Computed values

hybrid DFT (HSE06) gives TiV7O16 [P1, #1] (remark: doubtful: it includes the strain energy of another functional's geometry) a TiO2–VO2 mixing energy (Pbca endmembers as reference) of 2.988 meV per atom.